## Cl-covered Si(001)-2×1 with rebonded SB steps, reaction H2(g) + Cl* → H* + HCl(g) (exchange with a surface group; the two bonds swap partners) at a surface Si atom that is rebonded to a step, 4.73 nm² cell
transition-state theory on RPBE//r2SCAN+rVV10 results
remark: not checked against measurements
log10 of the rate of crossing the barrier in s⁻¹ (from the gas at 1 Torr, per free site, 400 °C): -13.1
log10 of the rate of crossing the barrier in s⁻¹ (from the gas at 1 Torr, per free site, 600 °C): -9.1
log10 of the rate of crossing the barrier in s⁻¹ (from the gas at 1 Torr, per free site, 800 °C): -6.5
log10 of the rate of crossing the barrier in s⁻¹ (from the gas at 1 Torr, per free site, 1000 °C): -4.8